Simulation summary

With optB86b-vdW, we obtain for few-layer WS2 (N = 4) stacked as AbA–BaB–AcA–CaC (sites lettered from the bottom, anions in capitals) (remark: not checked against measurements; this method probably binds layers somewhat too strongly) a binding energy per pair of adjacent layers of 25.26 meV/Å².
Calculations on a parallel-oriented bilayer of PtS2 undergoing interlayer sliding from AbC AbC to AbC BcA order (sites lettered from the bottom, anions in capitals) with optB86b-vdW (remark: not checked against measurements; this method probably binds layers somewhat too strongly) yield an interlayer binding energy in AbC AbC stacking of 25.23 meV/Å², a sliding activation energy out of AbC AbC stacking of 52.25 meV per unit cell, a sliding barrier per unit area out of AbC AbC stacking of 4.804 meV/Å² and a ΔE_slide out of AbC BcA stacking of 7.98 meV per unit cell.
With optB86b-vdW, we obtain for few-layer WSe2 (5 layers, AbA BcB AbA BaB AbA stacking order) (sites lettered from the bottom, anions in capitals) (remark: not checked against measurements; sensitive to the choice of valence shells) a binding energy per pair of adjacent layers of 25.13 meV/Å².
Calculations on a parallel-oriented bilayer of CdCl2 undergoing interlayer sliding from AbC AbC to AbC BcA order (sites lettered from the bottom, anions in capitals) with LDA (remark: not checked against measurements; the LDA lacks long-range dispersion) yield an interlayer binding energy (in AbC BcA stacking) of 7.08 meV/Å².
With rev-vdW-DF2, we obtain for monolayer PtSe2 on a polar monolayer of CuGaP2Se6 (√3×√3 on 1×1 cells, rotated by 30°, the polar layer strained to fit, the polar layer's dipole away from PtSe2, which lies on its side without the Cu) (remark: not checked against measurements; sensitive to the choice of valence shells) an interlayer binding energy per unit area of 19.40 meV/Å² and a d_int (distance between the layers' facing atomic planes) of 2.950 Å.
Calculations on a 6-layer stack of BN in Ab Bc Ca Ab Ca Bc stacking (sites lettered from the bottom, anions in capitals) with LDA (remark: not checked against measurements; the LDA lacks long-range dispersion) yield a binding energy per pair of adjacent layers of 10.27 meV/Å².
With r2SCAN+rVV10, we obtain for the GaS monolayer supported on a polar α-In2Se3-like Ga2Te3 monolayer (2×2 on √3×√3 cells, rotated by 30°, the polar layer strained to fit, the polar layer's dipole towards GaS, which lies on its fourfold side) (remark: not checked against measurements) an interlayer binding energy per unit area of 12.11 meV/Å², a d_int (distance between the layers' facing atomic planes) of 3.670 Å, an electric potential of the vacuum above relative to the vacuum below of 0.855 V and an interfacial electron transfer from the polar layer to the GaS layer of 0.23 ×10¹² cm⁻².
With optB86b-vdW, we obtain for an antiparallel bilayer of GaSe-type InS on ZrSe2 sliding from AbC AccA to AbC BaaB stacking (sites lettered from the bottom, anions in capitals, strained to a common lattice) (remark: not checked against measurements; sensitive to the choice of valence shells) an interlayer binding energy (in AbC AccA stacking) of 20.41 meV/Å², a sliding barrier per unit cell out of AbC AccA stacking of 22.09 meV per unit cell, an energy barrier per interface area for sliding out of AbC AccA stacking of 1.753 meV/Å², a sliding barrier per unit cell out of AbC BaaB stacking of 9.00 meV per unit cell and a critical interlayer shear stress to slide out of AbC AccA stacking of 350 MPa.